Computed values

AlBr₂* on Mo(111) was studied in rev-vdW-DF2 (remark: some starts fell apart, so it may be short-lived), where its shortest bond from adsorbate Al to surface Mo equals 2.66 Å, its shortest bond from adsorbate Br to surface Mo equals 2.60 Å and its longest Al-Br bond length within the adsorbate equals 2.59 Å.